* YAu3Al (P21/m, no. 11): r2SCAN meta-GGA stiffness coefficient c11 133 GPa, stiffness coefficient c12 106 GPa, stiffness coefficient c13 95.5 GPa, stiffness coefficient c22 153 GPa, stiffness coefficient c23 84.9 GPa, stiffness coefficient c33 192 GPa